DFT results

TiGa₃AlO₈ [#8] / r2SCAN (remark: without LO-TO splitting) / top zone-centre optical mode 816 cm^-1
CdLiCsS₂ [#119] / PBEsol / hole conductivity effective mass (directional harmonic mean) 0.696 m_e / shear modulus (VRH average) 16.88 GPa / Hill Young's modulus E_H 42.14 GPa / elastic modulus C11 63.42 GPa / elastic modulus C12 11.49 GPa
AlGaAsSb [#160], (0001)-plane biaxial strain: -3% / optB88-vdW / strain-induced change in total energy 18.65 meV atom⁻¹ / direction-averaged in-plane stress σ_ip (positive for tension) -3.826 GPa
Zn₂HgMg₂Se₅ [#160] / PBEsol / volume per atom 25 A^3/atom
TlRb₃CsBr₅ [#1] / r2SCAN / S-wave velocity of the polycrystalline material 1.270 km s⁻¹ / Debye temperature from elastic constants 121.5 K
K2Li4BiSb [Pmm2] / PBEsol / hole conductivity effective mass (directional harmonic mean) 0.251 m_e / shear modulus (VRH average) 11.08 GPa / Hill Young's modulus E_H 27.18 GPa / Poisson's ratio (Voigt–Reuss–Hill average) 0.226 / v_L (polycrystal) 3.087 km s⁻¹
SnKFI₂ [#11], (001)-plane biaxial strain: +3% / HSE06+D3(BJ) / lowest Γ-point phonon frequency excluding acoustic modes (imaginary reported as negative) 38.18 cm^-1
HgPb₂SSe₂ [#44] / PBEsol / heat of formation -0.4 eV/atom